First-principles data

1. Sc3Cu3SiGe2 (space group P-62m), (10-10)-oriented surface, 22.2 Å film: DFT-LDA workfunction 3.30 eV
2. USbTe (space group P4/nmm), (100)-oriented surface, 10.6 Å film: DFT (PBEsol) workfunction 3.92 eV
3. TiZnGa (space group P-6m2), (11-20) surface, 12.5 Å film: DFT (PBEsol) workfunction 4.66 eV
4. Ca2Zn3Al (space group Cm), (010)-oriented surface, 4.5 Å film: DFT-LDA workfunction 3.30 eV
5. Pt6Ni5Al (space group C2/m), (100)-oriented surface, 19.4 Å film: r2SCAN meta-GGA (remark: doubtful) workfunction 5.01 eV
6. Mg4AuZn3 (space group R-3m), (10-10) surface, 4.0 Å film: BEEF-vdW workfunction 3.76 eV
7. Zr3O2, (10-11) film, about 12 Å thick: DFT (PBEsol) workfunction 2.95 eV
8. RhCoCuAl3 (space group Amm2), (010)-oriented surface, 4.1 Å film: r2SCAN meta-GGA workfunction 4.77 eV
9. Pd2Au3Sn2 (space group C2/m), (010) surface, 8.7 Å film: vdW-DF3-opt2 workfunction 4.88 eV
10. SrAuBi (space group P63mc), (11-20)-oriented surface, 9.6 Å film: DFT (PBEsol) workfunction 3.48 eV
11. CaAg2Ga2 (space group P4/nmm), (100)-oriented surface, 4.3 Å film: HSE06 hybrid DFT workfunction 3.90 eV
12. molybdenum dioxydichloride, nitrogen-on-oxygen substitution (site 2 of 2) in a sheet, 25% N: DFT (PBEsol) workfunction 7.51 eV
13. Ni2AuAgSn4 (space group C2/m), (010) surface, 10.2 Å film: r²SCAN+rVV10 workfunction 4.62 eV
14. Sc3O (space group P6322), (11-20)-oriented surface, 8.4 Å film: HSE12s workfunction 2.99 eV
15. Sc6PtTe2 (space group P-62m), (10-10) surface, 6.7 Å film: DFT (PBEsol) workfunction 3.38 eV
16. RuCoGaGe (space group F-43m), (110)-oriented surface, 4.2 Å film: PBEsol+SOC workfunction 4.86 eV